With DD-RSH-CAM, we obtain for a Li interstitial (Liᵢ) in Al₈SbAs₇ (F4̄3m) (an ordered alloy) a nearest-neighbour Li–As distance, charge state +1 of 2.48 Å.